DFT results

At the transition-state theory on HSE06-D3(BJ)//r²SCAN+rVV10 level, Mo(C6H6)2 adsorbed on amorphous Ta₂O₅ surface bearing 4.7 OH groups per nm² (1.27 nm² supercell) (remark: not checked against measurements; a structure isn't fully relaxed; one patch of a glass that a learned potential made; the slab has a lower form) shows an Arrhenius activation energy Ea,des for desorption of the intact molecule, T = 250 °C of 1.24 eV, a lg(k_des/s⁻¹), molecular desorption, T = 150 °C of 2.1, a lg(k_des/s⁻¹), molecular desorption, T = 250 °C of 4.9, a lg(k_des/s⁻¹), molecular desorption, T = 350 °C of 6.8 and a lg(k_des/s⁻¹), molecular desorption, T = 450 °C of 8.2.